Computed values

formula	space group	system	method	remark	result
Nb1 W1	Amm2	-	DFT-PBEsol	-	near-Fermi-level density of states (DOS, window half-width ≈ 0.2 eV) 0.609 states/eV per atom
Sb3Se4	R-3m	sheet, 2 layers	DFT (LDA)	-	near-Fermi-level density of states (DOS, window half-width ≈ 0.2 eV) 0.368 states/eV per atom
MnCuGa	P-62m	(10-10) surface, 14.1 Å film	DFT (r2SCAN)	-	near-Fermi-level density of states (DOS, window half-width ≈ 0.2 eV) 0.447 states/eV per atom; degree of spin polarisation around EF -33.43 %; maximum local spin moment 4.080 μB
Au1 In2 Pd8 (0 0 1)	C2/m	12.1 Å slab	r2SCAN+SOC	-	near-Fermi-level density of states (DOS, window half-width ≈ 0.2 eV) 0.588 states/eV per atom
La1 Si1 Zn1 (11-20)	P-6m2	23.0 Å slab	hybrid DFT (HSE06)	-	near-Fermi-level density of states (DOS, window half-width ≈ 0.2 eV) 0.551 states/eV per atom
Al3 Co2 Zn1 (1 1 0)	P4/mmm	8.1 Å slab	hybrid DFT (HSE06)	-	near-Fermi-level density of states (DOS, window half-width ≈ 0.2 eV) 0.193 states/eV per atom; degree of spin polarisation around EF -22.37 %; maximum local spin moment 1.638 μB
O1 Zr3	R-3c	-	DFT (r2SCAN)	-	near-Fermi-level density of states (DOS, window half-width ≈ 0.2 eV) 0.375 states/eV per atom
Ga2 Pd1 Ru1 (1 1 0)	P4/mmm	8.6 Å slab	r2SCAN+SOC	-	near-Fermi-level density of states (DOS, window half-width ≈ 0.2 eV) 0.417 states/eV per atom
Au1 Co1 Cu1 Sn3 (10-10)	P-3m1	7.0 Å slab	DFT-PBEsol	-	near-Fermi-level density of states (DOS, window half-width ≈ 0.2 eV) 0.672 states/eV per atom
Ga2 Hf1 Zr1 (1 0 0)	I-4m2	9.6 Å slab	r2SCAN+rVV10	-	near-Fermi-level density of states (DOS, window half-width ≈ 0.2 eV) 0.746 states/eV per atom
La2CoSi	R3m	(11-20) surface, 10.1 Å film	DFT (r2SCAN)	-	near-Fermi-level density of states (DOS, window half-width ≈ 0.2 eV) 0.785 states/eV per atom
Au5 Ga1 Sr1 (1 0 0)	I-4m2	7.1 Å slab	DFT-PBEsol	-	near-Fermi-level density of states (DOS, window half-width ≈ 0.2 eV) 0.290 states/eV per atom
Hf3 In3 Zr1 (0001)	P63/m	10.0 Å slab	DFT (r2SCAN)	-	near-Fermi-level density of states (DOS, window half-width ≈ 0.2 eV) 0.959 states/eV per atom
Fe1 Hf5 Mn4 (1 1 0)	P4/mmm	8.8 Å slab	DFT-PBEsol	-	near-Fermi-level density of states (DOS, window half-width ≈ 0.2 eV) 1.139 states/eV per atom; degree of spin polarisation around EF -56.09 %; maximum local spin moment 2.437 μB
La4 Pt4 Sr1	I4/m	-	hybrid DFT (HSE06)	-	near-Fermi-level density of states (DOS, window half-width ≈ 0.2 eV) 0.530 states/eV per atom
Cu2 La3 Zn1 (1 1 0)	P4/mmm	5.1 Å slab	DFT-PBEsol	doubtful	near-Fermi-level density of states (DOS, window half-width ≈ 0.2 eV) 1.424 states/eV per atom